* Fe2Co2Ni (R3m): DFT-PBEsol ΔH_f 0.05 eV per atom
* monoclinic SnTiZr2Te8 (P2/m), I_Te center (next to 1 Sn, 1 Ti and 1 Zr), 1/16 substitution: r²SCAN+D3(BJ) average DOS within approximately ±0.4 eV of the Fermi level 0.352 states/eV per atom
* beta-W-type InNb3, Au_In center, x_Au = 6.25%: rev-vdW-DF2 average DOS within approximately ±0.4 eV of the Fermi level 1.254 states/eV per atom
* tetragonal Sn2Nb2ZrHf (I4mm): DFT-HSE06 (remark: doubtful: it includes the strain energy of another functional's geometry) ΔH_f -0.45 eV per atom
* tetragonal Sn2InCu (P4/mmm), (110) surface plane, film 4.5 angstroms in thickness: r²SCAN+SOC work function Φ 4.51 eV
* Sn2La3BiPb2O12 (R3): DFT-PBEsol V/N 15.8 A^3/atom
* orthorhombic BiInO4 (Cmmm), N_O center (next to 2 Bi and 1 In), 1/16 substitution: DFT-PBEsol substitution energy E_sub 4.30 eV
* MnP-type WP (Pnma), (110) surface plane, film 4.2 angstroms in thickness: DFT-HSE06 (remark: doubtful: it includes the strain energy of another functional's geometry) surface energy γ 2.30 J/m^2
* rhombohedral Ti4Hf4C5 (R3m), Cl_C center (site 3 of 3), 1/10 substitution: TM (remark: doubtful: it includes the strain energy of another functional's geometry) substitution energy E_sub 0.53 eV
* MgLaPt (P31m), neutral N interstitial, 27-atom cell: DFT-HSE06 average DOS within approximately ±0.4 eV of the Fermi level 0.542 states/eV per atom
* monoclinic Si8GeCSn6 (Cm): PET-MAD-S 1.6 (machine-learned potential) arithmetic mean of the Voigt and Reuss shear moduli 37.63 GPa, VRH Young's modulus 95.25 GPa, largest normal-mode wavenumber at the simulation cell's Brillouin-zone center 543.2 1/cm, formation energy referenced to the P3m1 phases of Si4GeSn3 and Si4CSn3 -4.497 meV atom⁻¹, Poisson's ratio (Voigt–Reuss–Hill average) 0.266, empirically estimated Vickers hardness 5.682 GPa
* TiAl3-type InPd3 (I4/mmm), Ti_In center, 1/8 substitution: DFT-HSE06 average DOS within approximately ±0.4 eV of the Fermi level 0.297 states/eV per atom
* RhCo5Pt2 (I4/mmm): PBEsol+DMFT largest lasting magnetic moment of any d shell in the paramagnetic regime 1.434 μB, instantaneous d-shell moment (maximum over sites) 1.829 μB
* half-Heusler GaLiSi: PET-OMat-S+D3(BJ) (machine-learned potential) ΔH_f -0.20 eV per atom
* hexagonal Ni2La2AsP (P-6m2): DFT-r2SCAN average DOS within approximately ±0.4 eV of the Fermi level 0.467 states/eV per atom
* rhombohedral La5NS4 (R-3m), (11-20) surface plane, film 6.0 angstroms in thickness: HISS (remark: doubtful: it includes the strain energy of another functional's geometry) surface energy γ 1.10 J/m^2